AuRh₂Y₄ in R-3m
functional: r2SCAN meta-GGA
mean Bader charge (Y): 1.56 e
mean Bader charge (Rh): -2.26 e
mean Bader charge (Au): -1.72 e

Ni₉VY₂ in P4/mmm
functional: r2SCAN meta-GGA
mean Bader charge (Y): 1.49 e
mean Bader charge (V): 1.13 e
mean Bader charge (Ni): -0.46 e

Na₂ScCO₇P in P2₁/m
functional: r2SCAN meta-GGA
mean Bader charge (Na): 0.90 e
mean Bader charge (Sc): 2.16 e
mean Bader charge (C): 2.37 e
mean Bader charge (P): 3.88 e
mean Bader charge (O): -1.46 e

niobia in P2₁/m
functional: r2SCAN+rVV10
mean Bader charge (Nb): 2.83 e
mean Bader charge (O): -1.13 e

Bi₂PtPdSr in P2₁/m
functional: r2SCAN+rVV10
mean Bader charge (Sr): 1.45 e
mean Bader charge (Pd): -0.62 e
mean Bader charge (Pt): -1.14 e
mean Bader charge (Bi): 0.16 e

Ag₂Mg₇ in P-3m1
functional: r2SCAN meta-GGA
mean Bader charge (Ag): -2.99 e

BiSr₂Fr₂Sb in P4mm
functional: r2SCAN+rVV10
mean Bader charge (Fr): 0.67 e
mean Bader charge (Sr): 1.34 e
mean Bader charge (Bi): -1.98 e
mean Bader charge (Sb): -2.03 e

Pd2CuSi4 in R-3m
functional: r2SCAN meta-GGA
mean Bader charge (Pd): -0.77 e
mean Bader charge (Cu): -0.25 e
mean Bader charge (Si): 0.45 e

KGaGeS4 in P21
functional: r2SCAN+rVV10
mean Bader charge (K): 0.86 e
mean Bader charge (Ga): 1.31 e
mean Bader charge (Ge): 1.44 e
mean Bader charge (S): -0.90 e

Sc₃Y₂Si₄ in P2₁/c
functional: r2SCAN meta-GGA
mean Bader charge (Y): 1.58 e
mean Bader charge (Sc): 1.47 e
mean Bader charge (Si): -1.89 e

Ir₄La₂AsP₃ in P-4m2
functional: r2SCAN meta-GGA
mean Bader charge (La): 1.60 e
mean Bader charge (Ir): -0.61 e
mean Bader charge (As): 0.04 e
mean Bader charge (P): -0.26 e

GaInAuCa in C2/m
functional: r2SCAN meta-GGA
mean Bader charge (Ca): 1.39 e
mean Bader charge (Au): -1.32 e
mean Bader charge (In): -0.01 e
mean Bader charge (Ga): -0.06 e